Q: What does DFT-PBEsol give for a slab model of the (100) surface of titanium monosilicide (thickness ~7 Å, Hf replacing the outermost Ti atoms)?
A: The computed bandgap energy is 0.00 eV.

Q: What does DFT-r2SCAN give for the (11-20) surface of WMoN2 (space group P3m1) (7.0 Å film)?
A: The computed bandgap energy is 0.00 eV.